Calculated properties

The reaction O-[C5H13O2Si]* + HfI4 → O-HfI3* + [C5H13O2Si]I at a full inhibitor layer of trimethoxy(propyl)silane (bound by Si(nPr)(OMe)3 + H* → SiC5H13O2* + CH4O; 2.8 per nm²) on amorphous SiO2 with 4.1 OH per nm² (1.45 nm² cell) was studied in ωB97M-V//r2SCAN+rVV10 (remark: not checked against measurements; one patch of a glass that a learned potential made; the separated products may be too high; the slab has a lower form), where its reaction energy including product desorption, relative to the separated reactants equals -0.13 eV.

Within HSE06 + transition-state theory with a kT/h prefactor, regular Zn-O bonding site near the all-amorphous interface of HfO2 on InGaZn4O7 (0.2 Å into the amorphous HfO2 from interface 1, total charge 0, reaction: among the atoms of Zn-O + HF, a step that breaks Zn-O, Zn-O, Hf-O, Hf-F, Hf-O, Hf-O, Hf-F, Hf-O and O-H and forms Ga-O, Hf-O, Hf-O, Hf-O, Hf-F, Hf-F and O-H) (remark: one path at one site in one model; a more direct path may be much lower; not checked against measurements) is found to have a log₁₀ of the forward reaction rate (s⁻¹) including zero-point energy at 125 °C of -7.3, a log₁₀ of the forward reaction rate (s⁻¹) including zero-point energy at 400 °C of 1.2, a log10(k_reverse [s⁻¹]) at 125 °C, incl. ZPE of -2.4 and a log10(k_reverse [s⁻¹]) at 400 °C, incl. ZPE of 4.1.

Within r2SCAN+rVV10, a shorted thin-film capacitor of wurtzite-structured Al0.67Sc0.33N(0001) with Ru-terminated RuAl(001) as top and bottom electrodes (8 cation planes thick, ordered alloy with zigzag chains of the rarer cation, CsCl-type RuAl strained to fit the film, abrupt single-domain model, at the interface that the polarization points away from) (remark: not checked against measurements; the electrode is strained by up to 5.5%) is found to have a surface density of contacts between the film's Sc and the electrode's Ru of 14.5 per nm², a min. contact length (film Sc to electrode Ru) of 2.69 Å and an average Sc–Ru contact length (Sc in the film, Ru in the electrode) of 3.15 Å.

Rhenium substituting for silicon (Re_{Si}) in 4H-CSi [P63mc] (hexagonal Si site, spin moment 1 μB in charge state 0 and 0 μB in charge state -1) was studied in HISS (remark: such values missed their lab check), where its 0 K emission peak width (FWHM) for capture of a VBM hole by the -1 charge state equals 0.33 eV.

Within DFT (r2SCAN), an O vacancy holding one H (charge +1) in underdense amorphous InGaZnO4 of density 5.24 g/cm³ (remark: not checked against measurements; a learned potential made the glass; without the cell's charged background, about 0.2 eV higher per unit of positive charge; with the core hole its sign may differ; some sites aren't minima in HSE06; some sites include a lasting rearrangement of the glass) is found to have an average over 24 defect sites of the mean initial-state O 1s core-level binding-energy shift of O atoms within 4 Å of the defect, relative to the same atoms without the defect of 0.09 eV, a ΔBE(O 1s) (initial state, with defect minus without for the same atoms, mean over O at r ≤ 4 Å from the defect, min over 24 sites) of -0.38 eV and an initial-state chemical shift of the O 1s binding energy (average for neighbouring O atoms up to 4 Å from the defect, relative to their own defect-free values, upper end of the range over 24 sites) of 0.24 eV.

Within HSE06 ΔSCF, a Si atom (bonded to 3 O at 1.61 to 1.64 Å and 1 Si at 2.57 Å; 1.3 Å from the defect's centre; 4.6 Å into the amorphous SiO2 from the interface at the Si face (0001) of 4H-SiC) at an O vacancy (charge 0; 4.6 Å into the amorphous SiO2 from the interface at the Si face (0001) of 4H-SiC) in a stack of SiO2/4H-SiC structure (polar faces) after nitridation (remark: atoms' shifts narrowly missed their lab check; one small model of the interface; the frozen core made Si's shifts 12% too large in test molecules) is found to have an E_B(Si 2p, with defect) − E_B(Si 2p, same atom without defect) of -0.66 eV.

Within scalar-relativistic r2SCAN, the Be + Ca system (two neutral atoms in free space) (energies in the center-of-mass system, collision at zero impact parameter, lowest state found) (remark: not checked against measurements) is found to have a turning-point distance for a collision energy of 1000 eV of 0.2794 Å and a turning-point distance for a collision energy of 3000 eV of 0.1558 Å.

The etch step *GeF2 + HCl(g) → *GeF2-Cl + H (on 1 O) (HCl splitting its H-Cl bond) on fluorinated rutile GeO2(110), with 5.6 terminal F and 5.6 bridging F per nm² (at a site with one Ge that starts bonded to O at 1.84, O at 1.84, O at 1.86, O at 1.86, F at 1.92 and F at 1.92 Å, 1.07 nm² cell) was studied in HSE06-D3(BJ)//r2SCAN+rVV10 (remark: not checked against measurements; sensitive to the slab's thickness), where its activation barrier relative to the adsorbed reactants equals 2.47 eV and its energy of the transition state with respect to the infinitely separated reactants equals 2.19 eV.

Within r2SCAN+rVV10, the clean p(2×2)-reconstructed Si(100) surface with asymmetric (buckled) dimers after uptake of 3.4 H atoms/nm² (simulation cell with a 1.18 nm² cross-section parallel to the surface) is found to have a q_Si from Bader analysis before modification, averaged over surface Si that will bond to 1 added H of -0.01 e, an average Bader charge on surface Si atoms with 1 added H, after surface modification of 0.70 e, a mean Si–Si back-bond length before modification, for back bonds that stay intact, surface Si bonded to 1 of the added H of 2.352 Å and an avg. Si-Si back bond length, modified surface, intact bonds, surface Si with 1 added H of 2.374 Å.

Within RPBE//r2SCAN+rVV10, the etch step *MoI2 + *I → MoI3(g) (the Mo is an adatom, and takes I from the terrace) on Mo(110) with a terrace I coverage of 0.9 nm⁻² (simulation cell with a 1.12 nm² cross-section parallel to the surface) (remark: not checked against measurements; the open-shell product is less sure) is found to have a net reaction energy after product desorption of 5.32 eV and a product desorption energy of 4.96 eV.

An ordered monolayer of the carboxylic acid C7H6O2 (R-COOH → RCOO* + H*, R = phenyl, H* on a surface anion) on pristine Cu2O(111) was studied in r2SCAN+rVV10 on rev-vdW-DF2 geometries (remark: this kind of calculation missed its lab check; a non-stoichiometric surface may be more stable; at one density or more, not every molecule is bonded to the surface; at one density or more, protons moved, so the layer isn't quite the equation's product; at one density or more, includes a rearrangement of the surface), where its coverage Γ with the lowest energy per adsorbed molecule (3.23 or 4.84) equals 3.23 molecules/nm².

the gas-phase dissociative electron attachment e⁻ + Zn(NHMe) → Zn + NHMe⁻ was studied in ωB97M-V//ωB97X-D3(BJ) (remark: not checked against measurements), where its thermochemical reaction threshold ΔE(0 K) equals 0.22 eV.

Within transition-state theory with Eckart tunneling on PW6B95-D3(BJ)//ωB97X-D3(BJ), the gas-phase ligand exchange NbF5 + Al(CH3)3 → Nb(CH3)F4 + Al(CH3)2F (remark: not checked against measurements; in ωB97M-V at 300 °C it's limited by collisions, so only an upper bound; overstated, as the saddle lies below the reactants) is found to have a log10 k at 100 °C (high-pressure limit, k in cm³ molecule⁻¹ s⁻¹) of -9.5, a log10 k at 200 °C (high-pressure limit, k in cm³ molecule⁻¹ s⁻¹) of -9.5, a log10 k at 300 °C (high-pressure limit, k in cm³ molecule⁻¹ s⁻¹) of -9.4 and a log10 k at 400 °C (high-pressure limit, k in cm³ molecule⁻¹ s⁻¹) of -9.4.

Within ωB97M-V/SMD//B3LYP-D4 with 12 explicit outer waters, the reaction [BF2(OH)2]⁻ + HF ⇌ [BF3(OH)]⁻ + H2O in aqueous solution (remark: not checked against measurements, and ωB97M-V/SMD's mean absolute error on binding constants is 1.8 log units) is found to have a logarithmic equilibrium constant log K at 25 °C of 4.3 and a Δ_rG° at 25 °C of -24.4 kJ mol⁻¹.

Within ωB97X-D3(BJ), the abstraction MoOCl3(g) + H(g) → MoOCl2(g) + HCl(g) is found to have a molar reaction entropy Δ_rS at T = 298 K and p = 1 bar of 34.2 J/(mol K) and a zero-point vibrational energy contribution to the heat of reaction of 13.6 kJ mol⁻¹.

Within ωB97X-D3(BJ), gaseous ZrCl(OH)3⁺ (doublet, cation of: chlorotrihydroxozirconium) (remark: a structure keeps a stray imaginary mode) is found to have a Zr–Cl distance of 2.461 Å, a shortest centre–ligand Zr–O bond distance of 1.872 Å, a longest center-to-ligand Zr–O distance of 1.990 Å, a smallest angle between Zr–Cl and Zr–O bonds at the same Zr atom of 66 degrees, a largest chlorine–zirconium–oxygen bond angle of 116 degrees and a smallest O–Zr–O bond angle of 116 degrees.

the MoF2Cl + Cl⁺ + 2e⁻ channel in the electron ionization of gas-phase MoF2Cl2 was studied in r2SCAN-D4//ωB97X-D3(BJ) (remark: not checked against measurements), where its thermochemical reaction threshold ΔE(0 K) equals 16.60 eV.

Within r2SCAN+rVV10, the reaction O-[C3H9Si]* + Zr(NMe2)4 → O-Zr(NMe2)3* + [C3H9Si]NMe2 (Zr(NMe2)4 = tetrakis(dimethylamido)zirconium) at a full inhibitor layer of (dimethylamino)trimethylsilane (bound by SiMe3(NMe2) + H* → SiC3H9* + C2H7N; 3.0 per nm²), less one molecule per cell, on hydroxylated (-111) surface of monoclinic ZrO2, with 4.5 bridging OH groups per nm² (cell footprint 1.33 nm²) (remark: not checked against measurements; the top may be a constrained point on the way into the layer) is found to have an energy of the transition state with respect to the separated reactants of 0.28 eV.

the reaction cyclo[CCHCH(O)CHCH]* + O* → cyclo[CCCH(O)CHCH]* + OH* on Ir(211) was studied in harmonic transition-state theory on optB88-vdW//rev-vdW-DF2 (remark: the same calculation in rev-vdW-DF2 missed its lab check on barriers), where its log10 of the forward rate coefficient in s⁻¹ per surface site at 200 °C, for unit coverages of the reactants equals -2.5, its log10 of the forward rate coefficient in s⁻¹ per surface site at 300 °C, for unit coverages of the reactants equals 0.2, its log10 of the forward rate coefficient in s⁻¹ per surface site at 400 °C, for unit coverages of the reactants equals 2.2 and its log10 of the reverse rate constant in s⁻¹ at 300 °C, per site at unit coverages equals 0.7.

Within LC-ωPBE-D3(BJ)/SMD//B3LYP-D4, the aqueous cleavage of the Ge-Si bond of GeH2(SiH3)-SiH3 (a cluster model of SiGe) by HF2⁻ with NH4⁺ (3 further explicit waters, etchant at 1 mol/L, its parts already together, direct path with no adduct) (remark: this method missed its lab check) is found to have a ΔG(separated reactants → reactant complex) at 25 °C of 23.1 kJ mol⁻¹, a Gibbs energy at 25 °C of the activated complex (forming Ge···F, breaking Ge···Si, transfer of H) minus that of the isolated reactants of 175.3 kJ mol⁻¹ and a product-complex free energy at 25 °C, referenced to the free reactants of 33.7 kJ mol⁻¹.

An O atom (in ClMoO2; bonded to Mo, and to Ru of the surface) of the adsorbed product of the step MoO2Cl2 → MoO2Cl* + Cl* on (2×2)-O/Ru(0001) (0.25 ML, hcp hollow) (at a coverage of 0.99/nm²) was studied in r2SCAN ΔSCF on r2SCAN+rVV10 geometries (remark: not checked against measurements; the product may have lower forms), where its O 1s core-level shift (CLS) from O bound to Mo in gas-phase MoO2Cl2 after conversion to the vacuum scale by adding the adsorbate-free surface's work function equals -3.05 eV, its O 1s initial-state shift vs. Mo-bound O in MoO2Cl2(g), adsorbate-free surface work function added equals -0.12 eV and its screening term in ΔE_B(O 1s) relative to Mo-bound O in MoO2Cl2(g), with the adsorbate-free work function φ added to the Fermi-referenced E_B equals -2.93 eV.

Si on Hf's site in HfZrO4 [P-1] (an ordered alloy) was studied in hybrid DFT (HSE06) (remark: a charge may not be stable; the host's gap may be too narrow), where its (0/−1) thermodynamic transition level above the valence band edge equals 4.76 eV, its (0/−1) thermodynamic transition level below the conduction band edge equals 0.68 eV, its (−1/−2) thermodynamic transition level above the valence band edge equals 4.92 eV and its (−1/−2) thermodynamic transition level below the conduction band edge equals 0.53 eV.

Within LAK + Boltzmann transport with a constant mean free path, rhombohedral CNi3 (at the r2SCAN equilibrium geometry) (remark: not checked against measurements) is found to have a transverse ordinary magnetoresistance Δρ/ρ_0 (three-axis mean, B × mean free path = 100 T·nm) of 1.3 %, a transverse ordinary magnetoresistance Δρ/ρ_0 (three-axis mean, B × mean free path = 1000 T·nm) of 31 %, an orbital magnetoresistance with field parallel to current (average of three axes, B times mean free path = 100 T nm) of 0.64 % and an orbital magnetoresistance with field parallel to current (average of three axes, B times mean free path = 1000 T nm) of 13 %.

One Kr atom in hydrogenated amorphous silicon carbonitride (SiCN:H) with 21% H (modelled as Si46N32C26H28) (at one cell's bottleneck, in a ring of 11 Si, 5 C and 6 N atoms, centred 1.73 Å from the nearest atom of the undisturbed glass, closest contact Kr to H 2.34 Å) was studied in rev-vdW-DF2 on r2SCAN+rVV10 geometries (remark: not checked against measurements; the glass is a bond-switching model), where its permeation barrier (highest point on the lowest-barrier path through the glass, relative to the free gas) equals 1.19 eV.